{"formula": "orthorhombic B3N2Sb", "sg": "No. 42", "xc": "r2SCAN+D4", "mean density of states in a window of roughly ±0.2 eV centred on E_F [states/eV per atom]": 0.153}
{"formula": "monoclinic AgAl4Co2Ir", "sg": "No. 12", "case": "R-3m-ordered", "xc": "HISS", "mean density of states in a window of roughly ±0.4 eV centred on E_F [states/eV per atom]": 0.326}
{"formula": "Pb2SSe", "case": "sheet, +1.6% biaxial strain in its plane", "xc": "PBEsol", "remark": "doubtful", "direction-averaged hole mass m_h (harmonic mean) [m_0]": 0.205}
{"formula": "monoclinic GeSn", "sg": "No. 4", "xc": "LDA", "bulk modulus B [GPa]": 51}
{"formula": "orthorhombic Ba7In3O2", "sg": "No. 65", "xc": "PBEsol", "wavenumber of the lowest-lying optical phonon at the Brillouin zone centre (negative if imaginary) [1/cm]": 31.20}
{"formula": "tetragonal CaORh", "sg": "No. 131", "xc": "r2SCAN", "E_f [eV/atom]": -1.41}
{"formula": "Hf3Ti3GeSi2", "sg": "P-62m", "xc": "r2SCAN", "mean density of states in a window of roughly ±0.2 eV centred on E_F [states/eV per atom]": 0.493, "polycrystalline shear modulus in the Voigt-Reuss-Hill approximation [GPa]": 94.77, "Young's modulus E in the Hill approximation [GPa]": 234.6, "C11 [GPa]": 279.7, "C12 [GPa]": 77.63, "C13 [GPa]": 107.0}
{"formula": "trigonal Re2S4Se2Ti", "sg": "No. 156", "case": "under 4 GPa", "xc": "rev-vdW-DF2", "calculated band gap [eV]": 0.00}
{"formula": "monoclinic AgGa4NiPt2", "sg": "No. 6", "xc": "PBEsol", "wavenumber of the lowest-lying optical phonon at the Brillouin zone centre (negative if imaginary) [1/cm]": 67.29}
{"formula": "cubic Ir3Mn4PtRh4Si4", "sg": "No. 215", "xc": "PBEsol", "calculated band gap [eV]": 0.00}
{"formula": "rhombohedral Cd6S2Se5Zn", "sg": "No. 160", "xc": "r2SCAN", "direction-averaged hole mass m_h (harmonic mean) [m_0]": 0.296}
{"formula": "tetragonal CuInSb", "sg": "No. 107", "case": "keeping the AgInSb lattice", "xc": "MS-B86bl", "remark": "doubtful", "average Fermi velocity [10⁵ m/s]": 8.572}